Calculations on rhombohedral BiAlCdTe in R3m, no. 160 with AM05 yield a calculated electronic gap between occupied and empty levels of 0.000 eV.
Calculations on OsGa2 in Fddd with PET-MAD-S 1.6 (machine-learned potential) yield a mean atomic volume of 14 Å3/atom.
Calculations on monoclinic Ba₄PI₅ in C2/m, no. 12 with PBEsol (remark: without LO-TO splitting) yield a highest phonon wavenumber at q = 0 (without LO–TO splitting) of 191 cm-1.
With PET-OMAD-S (machine-learned potential), we obtain for MgSc2Au4In in R-3m an elastic constant C44 of 30.60 GPa, a Poisson's ratio (Hill) of 0.352, a longitudinal wave velocity of the polycrystalline aggregate of 3.627 km s⁻¹, a S-wave velocity of the polycrystalline material of 1.734 km s⁻¹ and an elastic-constant Debye temperature TD of 220.4 K.
Calculations on a sheet of TaMo3S4Se4 with GFN1-xTB (tight binding) yield a D(E) averaged from about 0.4 eV below to about 0.4 eV above EF of 0.587 states/eV per atom.
Calculations on a Ti-for-In substitution in tetragonal InCuRa₂O₄ in P4/mmm, no. 123 (1 out of 4) with r2SCAN yield a unit-cell parameter a of 4.217 Å, a lattice parameter c of 8.113 Å, a ⟨d⟩ from the doped site to its 6 NNs of 2.008 Å and a relative change in volume per atom of -1.947 %.
With r2SCAN, we obtain for tetragonal Au₄Hf₃ in I4/mmm, no. 139 a unit-cell parameter a of 3.510 Å, a density of 16.64 g/cm^3 and an average bond length from Hf to its 5 closest atoms of 2.887 Å.
Calculations on MnPt5Ni6 in Cmmm with PET-OMat-S (machine-learned potential) yield a lowest optical phonon frequency at Γ (imaginary shown as negative) of 82.72 cm-1.
With HSE06, we obtain for the (101̄1) rhombohedral Ag₂SrLi₂P₂ surface in R3̄m, no. 166 (3.7 Å thick layer) an electron affinity χ of 2.6 eV.
With PBEsol, we obtain for tetragonal Ga₂Ni₂Ca in I4/mmm, no. 139 a bulk modulus K of 97 GPa.
With MS2, we obtain for the (100) ramsdellite titania surface in Pnma, no. 62 (18.8 Å thick layer) a valence band maximum below the vacuum level of 8.1 eV. When TiO2 (anatase, I41/amd) is measured, the ionisation energy is 7.3 eV (valence band maximum relative to vacuum).
With r2SCAN, we obtain for tetragonal AlGaCu in P4/nmm, no. 129 a mean atomic volume of 16 Å3/atom.
Calculations on orthorhombic Pt₁₁CoSc₆La₁₂ in Amm2, no. 38 with PBEsol yield a D(E) averaged from about 0.4 eV below to about 0.4 eV above EF of 1.004 states/eV per atom.
Calculations on orthorhombic GaTa₄Te₂Se₂S₄ in Imm2, no. 44 with optB88-vdW (remark: doubtful: the cell and its end members may not have kept one structure) yield an excess enthalpy over a mechanical mixture of F4̄3m Ta₄GaTe₄S₄ and F4̄3m Ta₄GaSe₄S₄ of 5.590 meV atom⁻¹.
Calculations on a (010) surface slab of RuTa (film thickness ~10 Å) with HSE06 yield a work function φ of 3.9 eV.
With MS-PBEl, we obtain for rhombohedral SnCdAsSb in R3m, no. 160 (remark: doubtful: it includes the strain energy of another functional's geometry) an enthalpy of formation of -0.1 eV/atom.